{"compound": "BaAu11Zn", "space_group": "C2/m", "method": "DFT-r2SCAN", "N_5d(EF) of Ba in states/(eV·Ba atom)": 0.36, "N_5d(EF) of Au in states/(eV·Au atom)": 0.080, "N_3d(EF) of Zn in states/(eV·Zn atom)": 0.007}
{"compound": "Fr₂CaZn₃F₁₂", "space_group": "R3̄m, No. 166", "method": "DFT-r2SCAN", "N_3d(EF) of Ca in states/(eV·Ca atom)": 0.019, "N_3d(EF) of Zn in states/(eV·Zn atom)": 0.51, "N_2p(EF) of F in states/(eV·F atom)": 0.28}
{"compound": "Sc5ZnAl4", "space_group": "P4/mmm", "method": "DFT-r2SCAN", "N_3d(EF) of Sc in states/(eV·Sc atom)": 0.68, "N_3d(EF) of Zn in states/(eV·Zn atom)": 0.019, "N_3p(EF) of Al in states/(eV·Al atom)": 0.13}
{"compound": "ScPtCu2", "space_group": "I4/mmm", "method": "DFT-r2SCAN", "N_3d(EF) of Sc in states/(eV·Sc atom)": 0.46, "N_5d(EF) of Pt in states/(eV·Pt atom)": 0.13, "N_3d(EF) of Cu in states/(eV·Cu atom)": 0.092}
{"compound": "SrMgAuGe₂", "space_group": "I4̄m2, No. 119", "method": "DFT-r2SCAN", "N_4d(EF) of Sr in states/(eV·Sr atom)": 0.18, "N_5d(EF) of Au in states/(eV·Au atom)": 0.086, "N_4s(EF) of Ge in states/(eV·Ge atom)": 0.026, "N_4p(EF) of Ge in states/(eV·Ge atom)": 0.33}
{"compound": "CeZnTl", "space_group": "P6₃/mmc, No. 194", "method": "DFT-r2SCAN", "N_5d(EF) of Ce in states/(eV·Ce atom)": 0.51, "N_4f(EF) of Ce in states/(eV·Ce atom)": 0.19, "N_3d(EF) of Zn in states/(eV·Zn atom)": 0.007, "N_6s(EF) of Tl in states/(eV·Tl atom)": 0.004, "N_6p(EF) of Tl in states/(eV·Tl atom)": 0.26}
{"compound": "LaIr₆Ge₄", "space_group": "P6̄m2, No. 187", "method": "DFT-r2SCAN", "N_5d(EF) of La in states/(eV·La atom)": 0.20, "N_4f(EF) of La in states/(eV·La atom)": 0.040, "N_5d(EF) of Ir in states/(eV·Ir atom)": 0.43, "N_4s(EF) of Ge in states/(eV·Ge atom)": 0.026, "N_4p(EF) of Ge in states/(eV·Ge atom)": 0.095}
{"compound": "Ag₂PbRuBr₈", "space_group": "P2/m, No. 10", "method": "r2SCAN+rVV10", "N_4d(EF) of Ag in states/(eV·Ag atom)": 0.23, "N_6s(EF) of Pb in states/(eV·Pb atom)": 0.048, "N_6p(EF) of Pb in states/(eV·Pb atom)": 0.014, "N_4d(EF) of Ru in states/(eV·Ru atom)": 1.37, "N_4p(EF) of Br in states/(eV·Br atom)": 0.20}